First-principles data

## AcInO2Se (space group P21/m, #11)
r2SCAN meta-GGA results
energy separation ΔE to the next valence band: 0.01 eV

## double perovskite Cs2BiCuCl6
r2SCAN+rVV10 results
energy separation ΔE to the next valence band: 0.26 eV

## Fr2TlAlCl6 (space group Fm-3m)
r2SCAN+rVV10 results
energy separation ΔE to the next valence band: 0.46 eV

## P-phase NaNbO3
r2SCAN meta-GGA results
energy separation ΔE to the next valence band: 0.00 eV

## NaCa2AsO (space group P4/mmm, #123)
r2SCAN meta-GGA results
energy separation ΔE to the next valence band: 0.10 eV

## K2ZrGe2O6 (space group C2/m, #12)
r2SCAN meta-GGA results
energy separation ΔE to the next valence band: 0.93 eV

## InHfTaO6 (space group P-31c, #163)
r2SCAN meta-GGA results
energy separation ΔE to the next valence band: 0.00 eV

## Sr3Ca5Te8 (space group R-3m, #166)
r2SCAN+rVV10 results
energy separation ΔE to the next valence band: 0.00 eV

## beta-Ba3Y(BO3)3
r2SCAN meta-GGA results
energy separation ΔE to the next valence band: 0.00 eV

## C14H12Cl4Sn (space group C2/c, #15)
r2SCAN+rVV10 results
energy separation ΔE to the next valence band: 0.00 eV

## BiGaAlSe4 (space group P4/nnc, #126)
r2SCAN+rVV10 results
energy separation ΔE to the next valence band: 0.00 eV

## C5H16N2O11S2U (space group P-1, #2)
r2SCAN+rVV10 results
energy separation ΔE to the next valence band: 0.01 eV

## Pb(SCN)2 (space group C2/c)
r2SCAN+rVV10 results
energy separation ΔE to the next valence band: 0.02 eV

## K5HBr4 (space group I4/mmm, #139)
r2SCAN+rVV10 results
energy separation ΔE to the next valence band: 1.70 eV

## Zn2NBr (space group Pna21, #33)
r2SCAN meta-GGA results
energy separation ΔE to the next valence band: 0.00 eV

## Ni2In-type CaH2
r2SCAN meta-GGA results
energy separation ΔE to the next valence band: 2.10 eV